DFT results

We ran HSE06 on AlInO3 [R3c] and found that its computed band gap is 3.87 eV.

We ran RPBE on the (110) facet of zinc-blende mercuric selenide [F-43m] (8.9 Å film) (remark: doubtful: it includes the strain energy of another functional's geometry) and found that its surface energy is 0.08 J/m2.

We ran HSE06 on In4YGaAl6N12 [P1] and found that its computed band gap is 2.81 eV.

We ran PBE on the (11-20) facet of GeSiC [P3m1] (8.3 Å film) (remark: doubtful: it includes the strain energy of another functional's geometry) and found that its surface energy is 0.88 J/m2.

When a sheet of NbSe2 [P63/mmc] (3 layers) is calculated with PBE+D3(BJ), the mean distance to the nearest neighbour is 2.591 Å, the height between the outermost atoms is 15.60 Å and the mean spacing of the layers is 6.111 Å.

We ran PBE on the (110) facet of B2 rhodium aluminide [Pm-3m] (17.0 Å film) and found that its work function is 4.90 eV.

When the (100) facet of MnP-type palladium monosilicide (16.6 Å film) is calculated with PBEsol, the computed band gap is 0.00 eV. Experimentally, bulk PdSi (B31, Pnma) has a band gap of 0 eV (a metal, no gap).

When GaS [P63mc] is calculated with PBE+D3(BJ), the lattice constant a is 3.607 Å, the lattice constant c is 30.84 Å, the density is 3.892 g/cm³, the mean distance to the nearest neighbour is 2.355 Å and the mean spacing of the layers is 7.709 Å. Experimentally, GaS (hexagonal, P63/mmc) has a density of 3.75 g/cm³.

We ran WC on antiperovskite PbCa3O and found that its energy of formation is -1.73 eV/atom.

When face-centered cubic palladium is calculated with r2SCAN, the density of states within about 0.2 eV of the Fermi level is 2.047 states/eV per atom and the mean Fermi velocity is 2.933 10⁵ m/s.

When the (001) surface of AgCuF4 [P21/c] (5.7 Å film) is calculated with LDA, the ionization energy is 7.52 eV.

We ran PBE+D3(BJ) on a sheet of HfZrTiS6 [R3] (1 layer) and found that its mean electron mass is 0.50 m_e.

When Zn2Mg2S3Se [P3m1] (under +1.6% of biaxial strain in the (0001) plane (on the ordered crystal's own axes)) is calculated with AM05, the computed widest gap near the Fermi level is 2.192 eV and the computed gap between filled and empty levels is 2.192 eV.

When the (11-20) facet of wurtzite boron nitride (5.1 Å film) is calculated with LDA, the ionization energy is 6.88 eV.

When Al5GaAs2P4 [Pm] is calculated with PET-OMAD-S (machine-learned potential), the volume is 21.2 Å³/atom.

We ran LDA on a two-dimensional (2D) nanosheet of 4H-tin(IV) sulfide (3 layers) and found that its ionization energy is 6.82 eV. In experiments on SnS2 (P-3m1), the ionisation energy is 6.44 eV (single crystal, 300 K, slight surface contamination, possible band bending, XPS).

We ran HSE06 on the (11-20) facet of 9R-zinc(II) sulfide [R3m] (5.6 Å film) and found that its computed smallest direct gap is 4.026 eV. Experimentally, bulk ZnS (cubic, F-43m) has a band gap of 3.68 eV (298 K).

We ran PBE on magnesium germanium nitride [P3m1] and found that its bulk modulus is 129 GPa.

When the (110) surface of TiCoCuAl [P4mm] (9.9 Å film) is calculated with PBE, the density of states within about 0.2 eV of the Fermi level is 0.770 states/eV per atom.

We ran SevenNet-l3i5 (machine-learned potential) on the (010) facet of CoFeB2 [Pmc21] (3.9 Å film) and found that its surface energy is 2.73 J/m2.

When InAlCoMn [Imma] is calculated with PBE, the density is 7.360 g/cm³, the mean distance to the nearest neighbour is 2.667 Å, the lattice constant a is 5.873 Å, the lattice constant b is 6.700 Å, the lattice constant c is 5.864 Å and the mean distance from Al to its 8 nearest neighbours is 2.667 Å.

We ran PBE+D3(BJ) on InGaSe2 [P63mc] and found that its bulk modulus is 29 GPa.

When neutral titanium on the niobium site (TiNb) in NbTiC2 [P4/mmm] (32-atom cell, from the pure elements) is calculated with PBEsol (remark: doubtful), the defect formation energy is -0.53 eV.

We ran PBE on a neutral vacant antimony site (VSb) (3-fold site) in a sheet of Sb2STe2 (35-atom cell) (remark: doubtful) and found that its work function is 5.67 eV.

We ran GFN1-xTB (tight binding) on antimony on the selenium site (SbSe) (site 1 of 3) in ordered WS0.5Se1.5 [Pmn21] (16.7% Sb) and found that its computed gap between filled and empty levels is 0.000 eV.

When ZrTaN2 [C2/m] is calculated with LDA (remark: doubtful: it includes the strain energy of another functional's geometry), the energy of formation is -2.03 eV/atom.

We ran PBE on Zn3PbBa2O6 [C2] and found that its volume is 17.1 Å³/atom.

We ran RPBE on aluminum on the tin site (AlSn) in ordered Si0.5Sn0.5 [R-3m] (12.5% Al) (remark: doubtful) and found that its density of states within about 0.4 eV of the Fermi level is 0.203 states/eV per atom.

We ran LDA on MgCdTe2 [P4/mmm] and found that its lattice constant a is 4.183 Å and its lattice constant c is 5.911 Å.

When a neutral H interstitial in diamond cubic Si [Fd-3m] (32-atom cell, from the pure elements) is calculated with SevenNet-0 (machine-learned potential), the defect formation energy is 0.86 eV.

We ran PW91 on zinc on the indium site (ZnIn) in Cu3InO2 [R-3m] (1 in 4) (remark: doubtful: it includes the strain energy of another functional's geometry) and found that its substitution energy is 0.43 eV.

We ran PBE+D3(BJ) on Zr2Br7Cl [P1] and found that its energy of formation is -1.67 eV/atom.